With DFT (r2SCAN), we obtain for La2O3 (space group P-3m1) (A-type structure, in shear on (0001) along [-12-10], other stresses relaxed) (remark: the structure may change to another form before the highest stress; the indices depend on the axes' setting, which may be turned 180° about c from the usual one; on a coarse k-mesh that may miss the band edges) an Eg at σ_max(r2SCAN) of 3.33 eV.
With DFT (r2SCAN), we obtain for hexagonal GaN (P63mc) with Si substituting for 6.25% of the Ga atoms (2.7×10²¹ cm⁻³) (neutral dopants on a regular lattice, r2SCAN cell of the dopant-free crystal, SOC off) (remark: not checked against measurements) a Fermi velocity relative to that of the undoped band, corrected for supercell zone folding of 0.97, an unfolded spectral weight at the Fermi level of 92 %, a Si contribution to the band at the Fermi level of 2.6 % and a fraction of the band on the replaced host atom prior to doping, at the Fermi surface of 2.2 %.
Calculations on the gas-phase dissociative electron attachment e⁻ + GaMe2(CF3) → GaMe2 + CF3⁻ with CCSD(T)//ωB97X-D3(BJ) (remark: not checked against measurements) yield a 0 K thermochemical threshold energy of 1.60 eV.
With r²SCAN+rVV10, we obtain for Ta on Zr's site in free-standing monolayer 1T-ZrS2 (remark: such values missed their lab check) a (+1/0) level relative to the valence band maximum of 1.21 eV, a (+1/0) level's depth below the conduction band minimum of 0.33 eV, a vacuum-aligned ε(+1/0) of -5.59 eV, a (0/-1) level relative to the valence band maximum of 1.64 eV, a (0/-1) level's depth below the conduction band minimum of -0.10 eV and a vacuum-aligned ε(0/-1) of -5.16 eV.